## SiO2 (amorphous, 4.1 surface OH per nm²), C atom (in C8H25N4Sn; bonded to 3 H and N; one of 8 alike) of reacted Sn(NMe2)4 (turned into C8H25N4Sn (with H from the slab, on O)), at a coverage of 0.69/nm²
r²SCAN+rVV10 results
remark: one small patch, and a learned potential made the glass; the surface is metastable, as it has a lower form; other products may be lower
minimum C–H bond length: 1.09 Å
largest bond length d(C–H): 1.10 Å
bonded C–N distance: 1.44 Å
height z (z = 0 at the top heavy atom of the adsorbate-free surface): 3.8 Å

## bare NiSi(010), in the setting Pnma, whose b is the shortest axis, C atom (in C2H5; bonded to 3 H and C) of reacted AlEt3 (split into C4H10Al (on Ni) and C2H5 (on Si)), coverage 0.89 per nm²
r²SCAN+rVV10 results
remark: the thin slab distorts; the surface is metastable, as it has a lower form; other products may be lower
minimum C–H bond length: 1.09 Å
largest bond length d(C–H): 1.10 Å
interatomic distance between bonded C atoms: 1.52 Å
height z (z = 0 at the top heavy atom of the adsorbate-free surface): 2.5 Å

## bare RuAl(110), C atom (in C6H18N3Sn; bonded to 3 H and N; C-N 1.44 Å; one of 5 alike) of reacted Sn(NMe2)4 (split into C6H18N3Sn (on Al and Ru) and C2H6N (on Al and Ru)), coverage 1.00 per nm²
r²SCAN+rVV10 results
remark: other products may be lower
minimum C–H bond length: 1.10 Å
largest bond length d(C–H): 1.11 Å
height z (z = 0 at the top heavy atom of the adsorbate-free surface): 3.4 Å

## Ru(0001) slab with an ordered (2×2) overlayer of O adatoms in threefold hcp positions (¼ monolayer), C atom (bonded to 3 H and C; one of 3 alike) of intact adsorbed AlEt3, at a coverage of 0.99/nm²
r²SCAN+rVV10 results
minimum C–H bond length: 1.09 Å
largest bond length d(C–H): 1.14 Å
interatomic distance between bonded C atoms: 1.52 Å
height z (z = 0 at the top heavy atom of the adsorbate-free surface): 1.7 Å

## monoclinic ZrO2(-111) hydroxylated to 4.5 bridged OH groups/nm², C atom (in C6H13S; bonded to 2 H and 2 C; one of 4 alike) of reacted HexSH (split into C6H13S (on Zr) and H (on O)), at a coverage of 0.75/nm²
r²SCAN+rVV10 results
remark: other products may be lower
minimum C–H bond length: 1.09 Å
largest bond length d(C–H): 1.10 Å
interatomic distance between bonded C atoms: 1.53 Å
height z (z = 0 at the top heavy atom of the adsorbate-free surface): 3.1 Å

## hydroxylated m-HfO2(-111) slab with 2.3 singly coordinated and 2.3 bridge-bonded OH groups per nm² of surface, C atom (in C3H9HfO3; bonded to 3 H and O; one of 3 alike) of the adsorbed product of the step O-H* + Hf(OMe)4 → O-Hf(OMe)3* + MeOH, at a coverage of 0.76/nm²
r²SCAN+rVV10 results
remark: the product may have lower forms
minimum C–H bond length: 1.09 Å
largest bond length d(C–H): 1.10 Å
bonded C–O distance: 1.39 Å
height z (z = 0 at the top heavy atom of the adsorbate-free surface): 4.1 Å

## Si(100)-(2×1), with one H on each dimer atom, C atom (in C6H19AlN3; bonded to 3 H and N; C-N 1.45 Å; one of 4 alike) of reacted Al(NMe2)3 (turned into C6H19AlN3 (with H from the slab, on Si)), coverage 0.85 per nm²
r²SCAN+rVV10 results
remark: other products may be lower
minimum C–H bond length: 1.09 Å
largest bond length d(C–H): 1.10 Å
height z (z = 0 at the top heavy atom of the adsorbate-free surface): 3.9 Å

## amorphous Al2O3 with 7.2 OH per nm², C atom (bonded to 3 H and O; one of 4 alike) of intact adsorbed Ti(OMe)4, coverage 0.90 per nm²
r²SCAN+rVV10 results
remark: one small patch, and a learned potential made the glass; the surface is metastable, as it has a lower form
minimum C–H bond length: 1.09 Å
largest bond length d(C–H): 1.10 Å
bonded C–O distance: 1.41 Å
height z (z = 0 at the top heavy atom of the adsorbate-free surface): 2.5 Å

## pristine iridium (111) substrate, C atom (bonded to 2 H and 2 C; C-C 1.51 to 1.52 Å) of intact adsorbed BuSH, at a coverage of 0.98/nm²
r²SCAN+rVV10 results
minimum C–H bond length: 1.10 Å
largest bond length d(C–H): 1.11 Å
height z (z = 0 at the top heavy atom of the adsorbate-free surface): 3.3 Å

## Mo(110) surface with a 1/2 ML (2×1) oxygen overlayer in threefold sites, C atom (in C2H5Zn; bonded to 3 H and C) of reacted ZnEt2 (split into C2H5Zn (on Mo) and C2H5 (on Mo)), at a coverage of 0.89/nm²
r²SCAN+rVV10 results
remark: other products may be lower
minimum C–H bond length: 1.09 Å
largest bond length d(C–H): 1.10 Å
interatomic distance between bonded C atoms: 1.53 Å
height z (z = 0 at the top heavy atom of the adsorbate-free surface): 3.3 Å

## bare, unpassivated (110) NiAl, C atom (bonded to 3 H and C; one of 3 alike) of intact adsorbed GaEt3, at a coverage of 1.08/nm²
r²SCAN+rVV10 results
remark: at best metastable, as a reacted form is lower
minimum C–H bond length: 1.09 Å
largest bond length d(C–H): 1.10 Å
interatomic distance between bonded C atoms: 1.53 Å
height z (z = 0 at the top heavy atom of the adsorbate-free surface): 3.2 Å

## gaseous tris(tert-butyl)gallium (Ga(tBu)3), C atom (bonded to 3 H and C; one of 9 alike), isolated molecule
r²SCAN+rVV10 results
minimum C–H bond length: 1.09 Å
largest bond length d(C–H): 1.10 Å
interatomic distance between bonded C atoms: 1.53 Å

## pristine rhodium (111) substrate, C atom (bonded to 3 H and N; one of 3 alike) of intact adsorbed NMe3, at a coverage of 1.01/nm²
r²SCAN+rVV10 results
minimum C–H bond length: 1.09 Å
largest bond length d(C–H): 1.10 Å
bonded C–N distance: 1.48 Å
height z (z = 0 at the top heavy atom of the adsorbate-free surface): 2.9 Å

## clean anatase-TiO2(101) slab, C atom (in C2H6N; bonded to 3 H and N; one of 2 alike) of the adsorbed product of the step SiMe3(NMe2) → SiMe3* + NMe2*, at a coverage of 0.86/nm²
r²SCAN+rVV10 results
remark: the product may have lower forms
minimum C–H bond length: 1.09 Å
largest bond length d(C–H): 1.10 Å
bonded C–N distance: 1.45 Å
height z (z = 0 at the top heavy atom of the adsorbate-free surface): 2.0 Å

## bare C54-TiSi2(001), C atom (bonded to 3 H and Ga, and to Ti of the surface; one of 2 alike) of intact adsorbed GaMe3, coverage 0.64 per nm²
r²SCAN+rVV10 results
remark: the thin slab distorts; the surface is metastable, as it has a lower form; at best metastable, as a reacted form is lower
minimum C–H bond length: 1.09 Å
largest bond length d(C–H): 1.11 Å
bonded C–Ga distance: 2.04 Å
adsorbate–surface C–Ti bond length: 2.62 Å
height z (z = 0 at the top heavy atom of the adsorbate-free surface): 2.6 Å

## bare TiN(100), C atom (bonded to 2 H and 2 C; one of 2 alike) of intact adsorbed BuOH, coverage 0.86 per nm²
r²SCAN+rVV10 results
minimum C–H bond length: 1.09 Å
largest bond length d(C–H): 1.10 Å
interatomic distance between bonded C atoms: 1.52 Å
height z (z = 0 at the top heavy atom of the adsorbate-free surface): 3.3 Å

## pristine surface of amorphous InGaZnO4, C atom (bonded to 3 H and N; C-N 1.48 Å) of intact adsorbed (3-dimethylaminopropyl)dimethylindium, at a coverage of 0.86/nm²
r²SCAN+rVV10 results
remark: one small patch, and a learned potential made the glass; partly dissociated, with a bond stretched by over 18%; at best metastable, as a reacted form is lower
minimum C–H bond length: 1.09 Å
largest bond length d(C–H): 1.10 Å
height z (z = 0 at the top heavy atom of the adsorbate-free surface): 2.4 Å

## gaseous bis(1-dimethylamino-2-propoxo)nickel (Ni(dmap)2), C atom (bonded to 3 H and N; one of 4 alike), isolated gas-phase molecule
r²SCAN+rVV10 results
minimum C–H bond length: 1.09 Å
largest bond length d(C–H): 1.10 Å
bonded C–N distance: 1.47 Å

## bare CoSi2(111), ending in a Si-Co-Si trilayer, C atom (bonded to 2 H, C and Al; one of 2 alike) of intact adsorbed AlEt3, coverage 0.91 per nm²
r²SCAN+rVV10 results
remark: at best metastable, as a reacted form is lower
minimum C–H bond length: 1.09 Å
largest bond length d(C–H): 1.10 Å
interatomic distance between bonded C atoms: 1.53 Å
bonded C–Al distance: 1.99 Å
height z (z = 0 at the top heavy atom of the adsorbate-free surface): 3.2 Å

## bare AlN(10-10), C atom (in C3H9Si; bonded to 3 H and Si, and to Al of the surface) of the adsorbed product of the step SiMe3(NMe2) → SiMe3* + NMe2*, coverage 1.08 per nm²
r²SCAN+rVV10 results
remark: the product may have lower forms
minimum C–H bond length: 1.09 Å
largest bond length d(C–H): 1.10 Å
bonded C–Si distance: 1.95 Å
adsorbate–surface C–Al bond length: 2.26 Å
height z (z = 0 at the top heavy atom of the adsorbate-free surface): 2.0 Å